{"compound": "Ti4MnCu", "space_group": "P4/mmm", "method": "DFT-HSE06", "density of states within about 0.4 eV of the Fermi energy [states/eV per atom]": 0.721}